PBEsol gives the band of the rock of CH3 bonded to N (the 4th highest in wavenumber of 4 such; 5 modes per cell) at the reacting site after the step N-H* + Hf(NMe2)4 → N-Hf(NMe2)3* + HNMe2 on amorphous Si3N4 with 4.3 NH2 and 4.3 NH per nm² (1.2 nm² cell) (remark: not checked against measurements; one small patch, and a learned potential made the glass; the product may have lower forms; rough, from few k-points) an infrared intensity (per cell, summed over both in-plane directions) of 510 km/mol.